DFT results

SrAg₂ZnAl (No. 44) by r²SCAN -> resistivity times mean free path along worst axis 22.1 ×10⁻¹⁶ Ω m²